WRhPtPd (P4mm) by r2SCAN → energy of formation -0.2 eV/atom
Li2SiSe2S (Cmc2_1) by PBEsol+D3(BJ) → computed band gap 2.3 eV
Mn2CoN (P-6m2) by r2SCAN (remark: doubtful: the run may have ended in a false, metastable or unconverged electronic or spin state) → density of states within about 0.2 eV of the Fermi level 0.748 states/eV per atom, mean Fermi velocity 2.390 10⁵ m/s, spin polarisation near the Fermi level 16.84 %, largest spin moment on one atom 1.686 μB
Al4TaC5 (I4/m) by r2SCAN → computed band gap 0.0 eV
Cu4Ga4SeSTe6 (Pm) by r2SCAN → density of states within about 0.4 eV of the Fermi level 0.403 states/eV per atom
Li6PO5F (F-43m) by PBEsol → onset of strong absorption (10 per μm) 6.112 eV, reflectance at 589 nm 5.521 %, refractive index at 589 nm 1.614, extinction coefficient at 589 nm 0.000, refractive index at 193 nm 2.079, extinction coefficient at 193 nm 0.304
La2ZnPtO6 (C2/m) by MACE-MPA-0 (machine-learned potential) → shear modulus (Hill average) 31.21 GPa, Young's modulus (Hill average) 87.11 GPa, energy relative to the P21/c structure 18.80 meV/atom, Poisson's ratio (Hill average) 0.396, longitudinal speed of sound in a polycrystal 4.729 km/s, transverse speed of sound in a polycrystal 1.965 km/s
PbSnMgTe3 (Imm2), (100) biaxial strain, ε = +3% by QSGW → computed band gap 0.4 eV
LuF3 (P63/mmc) by SevenNet-0 (machine-learned potential) → volume 11 Å³/atom
Ir3Al (I4/mcm), (001) biaxial strain, ε = +2% by r2SCAN → computed band gap 0.0 eV
Pt3Ni5 (I-4m2) by r2SCAN → density of states within about 0.2 eV of the Fermi level 1.136 states/eV per atom, spin polarisation near the Fermi level -81.31 %, largest spin moment on one atom 0.882 μB
ZrVW (Imma), [001] axis strained uniaxially by +2.4% by PET-MAD-S 1.6 (machine-learned potential) → energy relative to the unstrained cell 4.630 meV/atom, uniaxial stress, positive in tension 3.593 GPa
MnRu3 (Pmmn), (001) biaxial strain, ε = -1.2% by r2SCAN → longest distance from Mn to its first shell of neighbours 2.717 Å, strain normal to the (001) plane 0.875 %
BeHg3S4 (P-43m) by TPSSh → computed band gap 1.1 eV
Cd3MgS2Te2 (Pmm2) by r2SCAN → lattice constant a 4.402 Å, lattice constant b 4.416 Å, lattice constant c 12.09 Å, density 4.810 g/cm³, mean distance to the nearest neighbour 2.637 Å, shortest distance from Mg to its first shell of neighbours 2.497 Å
CaCoNiSi2 (I-4m2) by PET-OMat-S (machine-learned potential) → shear modulus (Hill average) 58.86 GPa, Young's modulus (Hill average) 148.6 GPa, elastic constant C11 174.1 GPa, elastic constant C12 45.16 GPa, elastic constant C13 82.58 GPa, elastic constant C33 177.4 GPa
CaTiCl6 (R-3) by TPSSh → computed smallest direct gap 3.109 eV
La2Pt4InSi3 (P-4m2) by MACE-MPA-0 (machine-learned potential) → volume 20 Å³/atom
TaIrCo4 (F-43m), (001) biaxial strain, ε = +1.5% by LDA (remark: doubtful) → magnetocrystalline anisotropy (positive for an easy axis) 0.063 meV/atom, magnetocrystalline anisotropy per volume (positive for an easy axis) 0.869 MJ/m³, orbital moment of the most magnetic element 0.044 μB, energy relative to the unstrained cell 7.248 meV/atom, mean in-plane stress, positive in tension 6.639 GPa
Rh6CoPt (Cmmm) by MACE-MPA-0 (machine-learned potential) → lowest optical phonon at the zone centre (negative if imaginary) 106.1 cm⁻¹
FeNi5 (P4/mmm), +3% (001) biaxial strain, out-of-plane dimension fixed by r2SCAN → density of states within about 0.2 eV of the Fermi level 1.018 states/eV per atom, spin polarisation near the Fermi level -69.64 %, largest spin moment on one atom 2.962 μB
Sr2RhAl (R3m) by PBEsol → density of states within about 0.2 eV of the Fermi level 0.705 states/eV per atom, mean Fermi velocity 3.761 10⁵ m/s, shear modulus (Hill average) 8.47 GPa, Young's modulus (Hill average) 23.00 GPa, elastic constant C11 59.32 GPa, elastic constant C12 38.82 GPa
Ta5CoSi2 (P-4m2) by PBEsol (remark: without LO-TO splitting) → top optical phonon 316 cm-1
Ba2LaIrO6 (C2/m), (001) biaxial strain, ε = +0.5% by r2SCAN → longest distance from O to its first shell of neighbours 1.978 Å, strain normal to the (001) plane -0.608 %